According to r²SCAN, V₄P₂O (P6̄m2, No. 187) (at 10 GPa) has a density of states within about 0.2 eV of the Fermi level of 1.024 states/eV per atom.

At the LDA level, TaZrC₂ (R3̄m, No. 166) shows a density of states within about 0.2 eV of the Fermi level of 0.286 states/eV per atom and a mean Fermi velocity of 7.198 10⁵ m/s.

At the GGA-PBEsol level, nickel(II) selenide (NiSe) (P4₂/mmc, No. 131) (+3% uniaxial strain parallel to [001]) (remark: doubtful: the average over energy may be far from the value at the Fermi level itself, and can even change the other way) shows a density of states within about 0.2 eV of the Fermi level of 0.611 states/eV per atom.

According to GGA-PBEsol, vanadium dihydride (VH₂) (Fm3̄m, No. 225) (with the lattice vectors of TiH₂) has a density of states within about 0.2 eV of the Fermi level of 0.568 states/eV per atom, a mean Fermi velocity of 2.986 10⁵ m/s and a largest spin moment on one atom of 0.000 μB.

At the SCAN level, CuSnO2 (P4/nmm) (on the lattice of CdSnO2) shows a density of states within about 0.2 eV of the Fermi level of 0.500 states/eV per atom.

According to GGA-PBE, NbMoN2 (P-3m1) (+2% biaxial strain in the (0001) plane, other dimensions held) has a density of states within about 0.2 eV of the Fermi level of 0.422 states/eV per atom and a mean Fermi velocity of 5.586 10⁵ m/s.

According to rev-vdW-DF2, ReMoTe₄ (P6̄m2, No. 187) has a density of states within about 0.2 eV of the Fermi level of 0.623 states/eV per atom, a spin polarisation near the Fermi level of 13.74 % and a largest spin moment on one atom of 0.337 μB.

At the GGA-PBEsol level, NbTiSi₄ (F222, No. 22) (uniaxial ε_[001] = +1.5%, ε_⊥ = 0) shows a density of states within about 0.2 eV of the Fermi level of 0.269 states/eV per atom and a uniaxial stress, positive in tension of 6.282 GPa.